DFT results

At the rev-vdW-DF2 level, a cluster of 3 Au atoms on a 1L h-BN sheet (most stable cluster geometry obtained, surface reaction not included) (remark: the same calculation in r2SCAN+rVV10 missed its lab check) shows a binding energy per atom against isolated adatoms (positive if bound) of 1.19 eV, an energy to detach one atom as an isolated adatom of 1.01 eV, an energy per atom relative to the bulk metal of 1.80 eV and a binding energy per atom against free atoms (positive if bound) of 1.57 eV. At the r²SCAN+rVV10 level, a 3-atom Rh cluster on Si(100)-(2×1), with one NH2 and one H on each dimer, and every NH2 on the same side of the row (lowest form found, including any reaction with the surface) (remark: this method missed its lab check; may include a change of the surface itself; an atom lies within the surface; it reacts with the surface, and a lower structure may well be missing) shows a binding energy per atom against isolated adatoms (positive if bound) of 0.55 eV, an energy per atom relative to the bulk metal of 0.35 eV and a binding energy per atom against free atoms (positive if bound) of 5.44 eV. At the r²SCAN+rVV10 level, Ru6 cluster on Co(0001) (most stable cluster geometry obtained, surface reaction not included) (remark: this method missed its lab check; a larger cell may hold a lower, longer shape; its magnetic state differs between methods) shows a binding energy per atom against isolated adatoms (positive if bound) of 0.51 eV, an energy to detach one atom as an isolated adatom of 0.94 eV, an energy per atom relative to the bulk metal of 1.24 eV, a binding energy per atom against free atoms (positive if bound) of 5.43 eV, an energy to split into adsorbed clusters of 4 and 2 atoms of 1.24 eV and an energy to split into adsorbed clusters of 3 and 3 atoms of 1.42 eV. According to r²SCAN+rVV10, a supported Al_2 cluster on 1L PtSe₂ (1T polytype) (most stable cluster geometry obtained, surface reaction not included) (remark: this method missed its lab check; rests on an intact structure that is metastable against reacting with the surface) has a binding energy per atom against isolated adatoms (positive if bound) of 0.09 eV, an energy to detach one atom as an isolated adatom of 0.18 eV, an energy per atom relative to the bulk metal of 1.63 eV and a binding energy per atom against free atoms (positive if bound) of 2.11 eV. According to r²SCAN+rVV10, a 6-atom Ti cluster on bare TiN(100) (lowest form found, unreacted with the surface) (remark: this method missed its lab check; a larger cell may hold a lower, longer shape; its magnetic state differs between methods) has a binding energy per atom against isolated adatoms (positive if bound) of 1.37 eV, an energy to detach one atom as an isolated adatom of 1.96 eV, an energy per atom relative to the bulk metal of 0.80 eV, a binding energy per atom against free atoms (positive if bound) of 4.08 eV, an energy to split into adsorbed clusters of 4 and 2 atoms of 1.95 eV and an energy to split into adsorbed clusters of 3 and 3 atoms of 2.95 eV. At the r²SCAN+rVV10 level, a 4-atom Mo cluster on Ta(110) (lowest form found, unreacted with the surface) (remark: this method missed its lab check) shows a binding energy per atom against isolated adatoms (positive if bound) of 0.49 eV, an energy to detach one atom as an isolated adatom of 0.86 eV, an energy per atom relative to the bulk metal of 0.65 eV, a binding energy per atom against free atoms (positive if bound) of 5.34 eV and an energy to split into adsorbed clusters of 2 and 2 atoms of 1.03 eV. At the r²SCAN+rVV10 level, Ru4 cluster on Cu(100) (most stable cluster geometry obtained, surface reaction not included) (remark: this method missed its lab check) shows a binding energy per atom against isolated adatoms (positive if bound) of 1.25 eV, an energy to detach one atom as an isolated adatom of 2.47 eV, an energy per atom relative to the bulk metal of 1.57 eV, a binding energy per atom against free atoms (positive if bound) of 5.10 eV and an energy to split into adsorbed clusters of 2 and 2 atoms of 2.35 eV. At the r²SCAN+rVV10 level, a 3-atom Cu cluster on W(110), with half a layer of O in threefold hollows (2×1) (lowest form found, unreacted with the surface) (remark: this method missed its lab check) shows a binding energy per atom against isolated adatoms (positive if bound) of 0.26 eV, an energy to detach one atom as an isolated adatom of 0.41 eV, an energy per atom relative to the bulk metal of 0.69 eV and a binding energy per atom against free atoms (positive if bound) of 3.44 eV. At the r²SCAN+rVV10 level, a supported Ru_4 cluster on the θ-TaN(0001) surface with a complete NH layer in the next N positions (most stable cluster geometry obtained, surface reaction not included) (remark: this method missed its lab check; a lower flat form between the capping groups may have been missed; rests on an intact structure that is metastable against reacting with the surface; the program warned about an electronic state; the slab's magnetism may be an artefact; a cluster changed between flat and heaped in this method; an idealized termination) shows a binding energy per atom against isolated adatoms (positive if bound) of 1.01 eV, an energy per atom relative to the bulk metal of 3.14 eV, a binding energy per atom against free atoms (positive if bound) of 3.53 eV and an energy to split into adsorbed clusters of 2 and 2 atoms of 3.24 eV. At the PBEsol level, a 3-atom Ti cluster on α-cristobalite SiO2(101) with 4.9 single silanols per nm² (lowest form found, unreacted with the surface) (remark: the same calculation in r2SCAN+rVV10 missed its lab check; rests on an intact structure that is metastable against reacting with the surface; the flat form isn't level) shows a binding energy per atom against isolated adatoms (positive if bound) of 1.81 eV, an energy per atom relative to the bulk metal of 2.66 eV and a binding energy per atom against free atoms (positive if bound) of 3.16 eV. At the r²SCAN+rVV10 level, a 2-atom Sb cluster on monolayer WSe2 (lowest form found, unreacted with the surface) (remark: this method missed its lab check) shows a binding energy per atom against isolated adatoms (positive if bound) of 1.33 eV, an energy to detach one atom as an isolated adatom of 2.67 eV and a binding energy per atom against free atoms (positive if bound) of 1.58 eV. According to RPBE, an adsorbed rhodium cluster of 6 atoms on clean ZrN(100) (most stable cluster geometry obtained, surface reaction not included) (remark: the same calculation in r2SCAN+rVV10 missed its lab check; the program warned about an electronic state) has a binding energy per atom against isolated adatoms (positive if bound) of 0.43 eV, an energy to detach one atom as an isolated adatom of 0.28 eV, an energy per atom relative to the bulk metal of 0.62 eV, a binding energy per atom against free atoms (positive if bound) of 4.37 eV, an energy to split into adsorbed clusters of 4 and 2 atoms of 0.78 eV and an energy to split into adsorbed clusters of 3 and 3 atoms of 0.99 eV. At the r²SCAN+rVV10 level, a 3-atom Ru cluster on β-Si3N4(0001) with 6.0 Si-H and 6.0 NH per nm² (lowest-energy structure found, surface reactions included) (remark: this method missed its lab check; it reacts with the surface, and a lower structure may well be missing) shows a binding energy per atom against isolated adatoms (positive if bound) of 1.49 eV, an energy per atom relative to the bulk metal of 2.68 eV and a binding energy per atom against free atoms (positive if bound) of 3.99 eV. At the PBEsol level, the α-Al₂O₃(0001)-supported Al_4 cluster (bare support) (most stable cluster geometry obtained, surface reaction not included) (remark: the same calculation in r2SCAN+rVV10 missed its lab check) shows a binding energy per atom against isolated adatoms (positive if bound) of 0.45 eV, an energy to detach one atom as an isolated adatom of 0.91 eV, an energy per atom relative to the bulk metal of 0.62 eV, a binding energy per atom against free atoms (positive if bound) of 3.19 eV and an energy to split into adsorbed clusters of 2 and 2 atoms of 1.58 eV. At the HSE06+D3(BJ)//r²SCAN+rVV10 level, Ni ad-cluster of 6 atoms on a freestanding MoS₂ sheet one layer thick, lacking one in 16 of its top S atoms (most stable cluster geometry obtained, surface reaction not included) (remark: the same calculation in r2SCAN+rVV10 missed its lab check; each separated part has a vacancy of its own; the program warned about an electronic state) shows a binding energy per atom against isolated adatoms (positive if bound) of -0.86 eV and an energy to split into adsorbed clusters of 4 and 2 atoms of -0.59 eV. At the PBEsol level, a 4-atom Co cluster on bare monoclinic HfO2(-111) (lowest form found, unreacted with the surface) (remark: the same calculation in r2SCAN+rVV10 missed its lab check; rests on an intact structure that is metastable against reacting with the surface) shows a binding energy per atom against isolated adatoms (positive if bound) of 1.65 eV and an energy to detach one atom as an isolated adatom of 2.31 eV. At the r²SCAN+rVV10 level, a 5-atom Zn cluster on bare AlN(10-10) (lowest form found, unreacted with the surface) (remark: this method missed its lab check) shows a binding energy per atom against isolated adatoms (positive if bound) of 0.25 eV, an energy to detach one atom as an isolated adatom of 0.89 eV, an energy per atom relative to the bulk metal of 0.36 eV, a binding energy per atom against free atoms (positive if bound) of 1.33 eV and an energy to split into adsorbed clusters of 3 and 2 atoms of 1.16 eV. According to PBEsol, a 3-atom Ru cluster on Ti(0001) (lowest form found, unreacted with the surface) (remark: the same calculation in r2SCAN+rVV10 missed its lab check; includes a change of the slab's own moment; the program warned about an electronic state; the slab's magnetism may be an artefact) has a binding energy per atom against isolated adatoms (positive if bound) of -0.07 eV, an energy to detach one atom as an isolated adatom of -0.06 eV, an energy per atom relative to the bulk metal of -0.12 eV and a binding energy per atom against free atoms (positive if bound) of 7.89 eV. At the PBEsol level, Ru_5 on clean β-Mo₂N(001) (most stable cluster geometry obtained, surface reaction not included) (remark: the same calculation in r2SCAN+rVV10 missed its lab check; rests on an intact structure that is metastable against reacting with the surface) shows a binding energy per atom against isolated adatoms (positive if bound) of 0.42 eV, an energy to detach one atom as an isolated adatom of 0.73 eV and an energy to split into adsorbed clusters of 3 and 2 atoms of 1.36 eV. According to rev-vdW-DF2, a 3-atom Al cluster on bare InP(110) (lowest form found, unreacted with the surface) (remark: the same calculation in r2SCAN+rVV10 missed its lab check; may include a change of the surface itself; the flat form isn't level) has a binding energy per atom against isolated adatoms (positive if bound) of 0.31 eV, an energy to detach one atom as an isolated adatom of 0.73 eV, an energy per atom relative to the bulk metal of 0.59 eV and a binding energy per atom against free atoms (positive if bound) of 2.76 eV. At the PBEsol level, Pt5 cluster on Al(111) (most stable cluster geometry obtained, surface reaction not included) (remark: the same calculation in r2SCAN+rVV10 missed its lab check; a larger cell may hold a lower, longer shape; rests on an intact structure that is metastable against reacting with the surface) shows a binding energy per atom against isolated adatoms (positive if bound) of 0.19 eV, an energy per atom relative to the bulk metal of -0.50 eV and an energy to split into adsorbed clusters of 3 and 2 atoms of 0.06 eV. At the PBEsol level, an adsorbed copper cluster of 5 atoms on clean GaAs(110) (most stable cluster geometry obtained, surface reaction not included) (remark: the same calculation in r2SCAN+rVV10 missed its lab check; may include a change of the surface itself; an atom lies within the surface) shows a binding energy per atom against isolated adatoms (positive if bound) of 0.74 eV, an energy per atom relative to the bulk metal of 0.83 eV, a binding energy per atom against free atoms (positive if bound) of 3.24 eV and an energy to split into adsorbed clusters of 3 and 2 atoms of 0.98 eV.